Calculated properties

According to PBEsol+D3(BJ), a neutral Mg vacancy (site 1 of 3) in Mg3Cd3S5Se (Pm) (24-atom cell, from the pure elements) (remark: doubtful: it includes the strain energy of another functional's geometry) has an E_form of 5.75 eV.
According to r²SCAN+SOC, B_i^× in Ta3W2Mo2P7 (P3m1) (42-atom cell, chemical potentials of the pure elements) has an E_form of 2.01 eV.
At the r²SCAN+D3(BJ)+SOC level, a neutral P vacancy (next to 1 Al and 3 Ga) in Ga4AlP3Sb2 (Cm) (30-atom cell, from the pure elements) shows an E_form of 3.74 eV.
According to DFT (r2SCAN), S_Cr^× in CuZnCr4S8 (I-4m2) (28-atom cell, chemical potentials of the pure elements) (remark: doubtful: it includes the strain energy of another functional's geometry) has an E_form of 4.08 eV.